Q: What does r²SCAN give for LiNbO3 (space group No. 161) (LiNbO3-type structure, in tension along [10-1-1], other stresses relaxed) (remark: this method missed its lab check)?
A: The ideal tensile strength (first maximum of the true stress) is 7.79 GPa and the ideal strength normalized by Young's modulus is 0.049.

Q: What does GGA-PBEsol give for an Au adatom on Pd(111)?
A: The nearest-neighbour distance to Pd at the preferred adsorption site is 2.63 Å, the height above the topmost atom of the clean surface at the most stable adsorption site is 2.04 Å, the net Bader charge at the lowest-energy adsorption site is -0.10 e, the absolute value of the Hirshfeld-projected spin moment on the adatom, most stable site is 0.00 μ_B and the ΔE_hcp-fcc is 0.076 eV.

Task: estimate the LAK ΔSCF on r²SCAN geometries result for a Zn atom (neighbours O at 1.89, 1.95, 2.00 and 2.01 Å; nearest metal Zn at 2.97 Å; 3.65 Å from the defect) at an O vacancy (charge +2; the missing O was bonded to 1 In, 1 Ga and 1 Zn; nearest metals Zn at 1.7 Å, In at 2.3 Å, Ga at 2.3 Å, Ga at 3.3 Å and Zn at 3.5 Å) in InGaZnO4 in a low-density amorphous state at 4.75 g/cm³ (remark: not checked against measurements; a learned potential made the glass; without the cell's charged background, about 0.2 eV higher per unit of positive charge).
Answer: Zn 2p core-level binding energy shift relative to the Zn average in the defect-free film -0.06 eV

Task: estimate the RPBE//r²SCAN+rVV10 result for the etch step *PtF + *F → PtF2(g) (the Pt is an adatom, and takes F from the terrace) on Pt(111) with 3.7×10¹⁴ cm⁻² F adsorbed on the terrace (1.07 nm² cell) (remark: not checked against measurements; its electronic state is in doubt; the product is barely a minimum).
Answer: reaction energy to the adsorbed products, before desorption 0.14 eV

Task: estimate the HSE06 on r²SCAN geometries result for an O atom (bonded to 1 In and 2 Ga; 3.47 Å from the defect) at an O vacancy holding two H (charge +2; as one H on metal and a hydroxyl; the missing O was bonded to 1 In and 2 Ga; nearest metals Ga at 1.6 Å, Ga at 2.0 Å, In at 2.6 Å, Ga at 3.2 Å and Ga at 3.3 Å) in amorphous phase of In-Ga-Zn-O with 1:4:1 cation stoichiometry (remark: such values missed their lab check; a learned potential made the glass).
Answer: ¹⁷O quadrupole coupling constant (C_Q) 3.89 MHz

Q: What does PBEsol (partly with r²SCAN force constants) + T-matrix and Boltzmann transport give for substitutional palladium (PdC) in C (space group No. 227) (charge +1, 1 unpaired electron, no free-carrier scattering, 1e20 defects/cm³) (remark: the same calculation in r2SCAN missed its lab check on dopants that give free carriers; leaves out scattering by the defect's spin or reorientation; rough, as its spin state depends on the k-points)?
A: The lattice thermal conductivity at 300 K with defect scattering from the mass difference only is 541 W m⁻¹ K⁻¹ and the lattice thermal conductivity at 300 K with defect scattering from force-constant changes only is 447 W m⁻¹ K⁻¹.

Q: What does HSE06 on r²SCAN+rVV10 geometries give for a free-standing (100) film of 8 cation layers cut from θ (C2/m) Al2O3 (indexed on a 11.8 × 2.9 × 5.6 Å cell, bare) (remark: not checked against measurements; the k-mesh can miss a band edge)?
A: The average ionization potential of the two surfaces is 7.86 eV, the electron affinity E_vac − E_C (avg. of both sides) is 1.71 eV and the calculated band-gap energy (counting any surface states) is 6.15 eV.

Task: estimate the r²SCAN+rVV10 result for rutile-structured TiO2 ((111) film clamped to the lattice of WO2, space group C2/c, the ideal rutile cell's axes a ≤ b) (remark: this method missed its lab check; r2SCAN+rVV10 missed a lab check of how strain shifts anatase's soft mode; undoped rutile TiO2 comes out much too soft).
Answer: frequency of the a-polarised soft phonon 128 1/cm, soft phonon frequency for polarization along b 128 1/cm, polar soft-mode frequency ω_SM along c 97 1/cm, soft-mode fraction of the ionic dielectric constant along a 0.16, proportion of the ionic dielectric response along b arising from the soft phonon 0.16 and proportion of the ionic dielectric response along c arising from the soft phonon 0.15